Simulation summary

1. HfZrSb (I4/mmm, #139): r2SCAN mean Bader atomic volume of hafnium 18.4 Å3, mean Bader atomic volume of zirconium 17.4 Å3, mean Bader atomic volume of antimony 31.0 Å3
2. NiHfCl$_{6}$ (P$\bar{3}$1c, #163): r2SCAN+U+rVV10 mean Bader atomic volume of nickel 10.1 Å3, mean Bader atomic volume of hafnium 11.4 Å3, mean Bader atomic volume of chlorine 28.4 Å3
3. Sr$_{2}$VF$_{7}$ (P2$_{1}$/c, #14): r2SCAN+U mean Bader atomic volume of strontium 15.7 Å3, mean Bader atomic volume of vanadium 8.0 Å3, mean Bader atomic volume of fluorine 13.3 Å3
4. Cu$_{8}$Zn$_{2}$Si (C2/m, #12): r2SCAN mean Bader atomic volume of copper 11.7 Å3, mean Bader atomic volume of zinc 11.9 Å3, mean Bader atomic volume of silicon 13.2 Å3
5. HfTi$_{4}$N$_{4}$ (I4/m, #87): r2SCAN mean Bader atomic volume of hafnium 15.4 Å3, mean Bader atomic volume of titanium 9.2 Å3, mean Bader atomic volume of nitrogen 11.5 Å3
6. Ca$_{3}$YPd$_{8}$ (R3m, #160): r2SCAN mean Bader atomic volume of calcium 13.5 Å3, mean Bader atomic volume of yttrium 16.0 Å3, mean Bader atomic volume of palladium 21.1 Å3
7. Ca$_{2}$Au$_{3}$Al$_{4}$Ge (P$\bar{4}$m2, #115): r2SCAN mean Bader atomic volume of calcium 14.4 Å3, mean Bader atomic volume of gold 35.7 Å3, mean Bader atomic volume of aluminum 9.6 Å3, mean Bader atomic volume of germanium 26.8 Å3
8. SrPd$_{2}$GaGe (P4/nmm, #129): r2SCAN mean Bader atomic volume of strontium 18.2 Å3, mean Bader atomic volume of palladium 22.2 Å3, mean Bader atomic volume of gallium 17.4 Å3, mean Bader atomic volume of germanium 19.0 Å3
9. Mg4In3Sn (Pmma): r2SCAN mean Bader atomic volume of magnesium 8.2 Å3, mean Bader atomic volume of indium 37.0 Å3, mean Bader atomic volume of tin 40.0 Å3
10. C$_{11}$H$_{10}$Cl$_{2}$N$_{4}$OZn (Fdd2, #43): r2SCAN+rVV10 mean Bader atomic volume of zinc 12.1 Å3, mean Bader atomic volume of carbon 10.1 Å3, mean Bader atomic volume of oxygen 15.7 Å3, mean Bader atomic volume of nitrogen 14.0 Å3, mean Bader atomic volume of hydrogen 5.7 Å3, mean Bader atomic volume of chlorine 34.6 Å3
11. SrCa2MgBr8 (P2/m): r2SCAN+rVV10 mean Bader atomic volume of strontium 19.5 Å3, mean Bader atomic volume of calcium 13.9 Å3, mean Bader atomic volume of magnesium 6.1 Å3, mean Bader atomic volume of bromine 40.5 Å3
12. Ca$_{2}$Ag$_{6}$Al$_{3}$ (R$\bar{3}$c, #167): r2SCAN mean Bader atomic volume of calcium 14.8 Å3, mean Bader atomic volume of silver 25.8 Å3, mean Bader atomic volume of aluminum 12.4 Å3
13. Sc4Ta2Ga3C3 (C2/c): r2SCAN mean Bader atomic volume of scandium 10.7 Å3, mean Bader atomic volume of tantalum 14.5 Å3, mean Bader atomic volume of gallium 24.7 Å3, mean Bader atomic volume of carbon 14.8 Å3
14. SrNi$_{2}$As$_{2}$ (I4/mmm, #139): r2SCAN mean Bader atomic volume of strontium 18.4 Å3, mean Bader atomic volume of nickel 13.5 Å3, mean Bader atomic volume of arsenic 22.9 Å3
15. RbPbVS$_{4}$ (P2$_{1}$/m, #11): r2SCAN+rVV10 mean Bader atomic volume of rubidium 27.9 Å3, mean Bader atomic volume of lead 23.8 Å3, mean Bader atomic volume of vanadium 9.5 Å3, mean Bader atomic volume of sulfur 32.3 Å3
16. Sr$_{4}$MgGa (C2/c, #15): r2SCAN mean Bader atomic volume of strontium 30.4 Å3, mean Bader atomic volume of magnesium 79.4 Å3, mean Bader atomic volume of gallium 50.8 Å3
17. Sc$_{4}$PdC$_{2}$ (Cmcm, #63): r2SCAN mean Bader atomic volume of scandium 11.4 Å3, mean Bader atomic volume of palladium 30.1 Å3, mean Bader atomic volume of carbon 18.9 Å3
18. Ti$_{6}$VBi$_{2}$ (P$\bar{6}$2m, #189): r2SCAN mean Bader atomic volume of titanium 13.9 Å3, mean Bader atomic volume of vanadium 22.6 Å3, mean Bader atomic volume of bismuth 31.9 Å3
19. Ni$_{6}$Ga$_{2}$H (Fm$\bar{3}$m, #225): r2SCAN mean Bader atomic volume of nickel 10.9 Å3, mean Bader atomic volume of gallium 11.1 Å3, mean Bader atomic volume of hydrogen 2.7 Å3
20. rubidium neodymium tetraphosphate (RbNdP$_{4}$O$_{12}$) (P2$_{1}$/c, #14): r2SCAN mean Bader atomic volume of rubidium 27.3 Å3, mean Bader atomic volume of neodymium 15.9 Å3, mean Bader atomic volume of phosphorus 2.9 Å3, mean Bader atomic volume of oxygen 16.1 Å3
21. Ba$_{2}$InO$_{4}$ (I4/mmm, #139): r2SCAN mean Bader atomic volume of barium 24.0 Å3, mean Bader atomic volume of indium 10.8 Å3, mean Bader atomic volume of oxygen 14.9 Å3
22. MnAlPa2O8 (C2/m): r2SCAN mean Bader atomic volume of manganese 9.4 Å3, mean Bader atomic volume of aluminum 3.7 Å3, mean Bader atomic volume of protactinium 15.5 Å3, mean Bader atomic volume of oxygen 13.5 Å3
23. InSnSb (P63mc): r2SCAN+rVV10 mean Bader atomic volume of indium 26.0 Å3, mean Bader atomic volume of tin 27.9 Å3, mean Bader atomic volume of antimony 33.6 Å3
24. monoclinic HgVBr2 (P2/c): r2SCAN+U+rVV10 mean Bader atomic volume of mercury 38.5 Å3, mean Bader atomic volume of vanadium 11.8 Å3, mean Bader atomic volume of bromine 30.7 Å3